crystal  space group  functional  result
BeFe2Br8  P1  r²SCAN+U+rVV10 shifted to the HSE06 gap  static index of refraction (electronic only) 1.97; ε_∞ 3.89; real refractive index (589 nm) 2.11; birefringence in the long-wavelength limit 0.140; Δn at 589 nm 0.204; Abbe number 6.8
BaAt₂·2H₂O  C2/c, #15  r²SCAN shifted to the HSE06 gap with spin–orbit coupling  static index of refraction (electronic only) 2.04; ε_∞ 4.14; real refractive index (589 nm) 2.14; birefringence in the long-wavelength limit 0.036; Δn at 589 nm 0.022; Abbe number 12
LiPd₂O₄  Imma, #74  r²SCAN shifted to the HSE06 gap  static index of refraction (electronic only) 2.61; ε_∞ 6.80; real refractive index (589 nm) 2.91; birefringence in the long-wavelength limit 0.116; Δn at 589 nm 0.289; direct optical absorption onset E_onset at 1 μm⁻¹ 2.37 eV
K2N2SO5  Pnma  r²SCAN shifted to the HSE06 gap  static index of refraction (electronic only) 1.66; ε_∞ 2.76; real refractive index (589 nm) 1.69; birefringence in the long-wavelength limit 0.201; Δn at 589 nm 0.234; Abbe number 28